NaCaAs in P-62m by r²SCAN => ρ$_{calc}$ 3.15 g/cm3, energy relative to the most stable decomposition products 27 meV/atom, atomisation energy per atom 3.04 eV per atom
FeBeN$_2$ in I$\bar{4}$2d, No. 122 by r²SCAN => ρ$_{calc}$ 4.35 g/cm3, energy relative to the most stable decomposition products 226 meV/atom, atomisation energy per atom 4.87 eV per atom, total DOS at the Fermi energy 0.35 per eV per atom
AlNi$_4$MnMg$_2$ in I4/mmm, No. 139 by r²SCAN => ρ$_{calc}$ 5.98 g/cm3, atomisation energy per atom 3.89 eV per atom, total DOS at the Fermi energy 0.426 per eV per atom
InCr$_2$Si in P1, No. 1 by r²SCAN => ρ$_{calc}$ 6.32 g/cm3, energy relative to the most stable decomposition products 147 meV/atom, atomisation energy per atom 3.51 eV per atom, total DOS at the Fermi energy 0.54 per eV per atom
InVO3 in Pnma by r²SCAN+U => ρ$_{calc}$ 6.54 g/cm3, energy relative to the most stable decomposition products 56 meV/atom
Al$_2$BiO$_5$ in Pnma, No. 62, spin polarization neglected by r²SCAN+rVV10 => ρ$_{calc}$ 6.68 g/cm3, atomisation energy per atom 5.53 eV per atom
Zn$_2$ScGe$_3$ in R$\bar{3}$m, No. 166 by r²SCAN => ρ$_{calc}$ 5.61 g/cm3, energy relative to the most stable decomposition products 16 meV/atom, atomisation energy per atom 3.40 eV per atom, total DOS at the Fermi energy 0.10 per eV per atom
In$_2$TeS$_4$ in I4/m, No. 87 by r²SCAN+rVV10 => ρ$_{calc}$ 4.51 g/cm3, energy relative to the most stable decomposition products 48 meV/atom, atomisation energy per atom 3.38 eV per atom
CdNaAs in P6$_3$mc, No. 186 by r²SCAN+rVV10 => ρ$_{calc}$ 5.35 g/cm3, atomisation energy per atom 2.32 eV per atom
HfZn in Pm-3m, no spin by r²SCAN => ρ$_{calc}$ 11.48 g/cm3, atomisation energy per atom 4.15 eV per atom, total DOS at the Fermi energy 0.232 per eV per atom
NiGeWO$_6$ in P2$_1$/c, No. 14 by r²SCAN+U => ρ$_{calc}$ 7.29 g/cm3, energy relative to the most stable decomposition products 93 meV/atom
ZnY$_2$SrO$_5$ in Pna2$_1$, No. 33 by r²SCAN+rVV10 => ρ$_{calc}$ 5.71 g/cm3, energy relative to the most stable decomposition products 28 meV/atom, atomisation energy per atom 6.16 eV per atom
Ti3Co2GeC3 in P4/mmm by r²SCAN => ρ$_{calc}$ 6.33 g/cm3, atomisation energy per atom 6.20 eV per atom, total DOS at the Fermi energy 0.35 per eV per atom
SrLaCuN2 in Pnma by r²SCAN => ρ$_{calc}$ 5.65 g/cm3, energy relative to the most stable decomposition products 91 meV/atom, atomisation energy per atom 4.69 eV per atom
Ti4MnGaAl2 in Pmmm by r²SCAN => ρ$_{calc}$ 4.80 g/cm3, energy relative to the most stable decomposition products 53 meV/atom, atomisation energy per atom 4.38 eV per atom, total DOS at the Fermi energy 0.62 per eV per atom
LiBe4H4(BH4)5 in I-4 by r²SCAN => ρ$_{calc}$ 0.59 g/cm3, energy relative to the most stable decomposition products 33 meV/atom, atomisation energy per atom 3.19 eV per atom